Simulation summary

With one-shot HSE06 on r2SCAN+rVV10 orbitals and geometries, we obtain for a slab model of the orthorhombic Pbcn ZrO2 (110) surface (free-standing, 6 cation layers) (hkl relative to a 5.0 Å × 5.6 Å × 5.2 Å cell, unpassivated, symmetry enforced) (remark: not checked against measurements) a ΔE_bulk of the parent phase relative to the m-phase (P21/c) of 108.6 meV per cation. With r2SCAN+rVV10, we obtain for a t-Hf0.5Zr0.5O2 (100) slab in vacuum (P42/nmc, 8 cation layers) (3.6 × 3.6 × 5.2 Å cell setting, Hf/Zr ordered in alternate layers, 3 excess O bound as peroxide per 37 Å² of each surface) (remark: not checked against measurements) a ΔE_bulk of the parent phase relative to the m-phase (P21/c) of 94.5 meV per cation.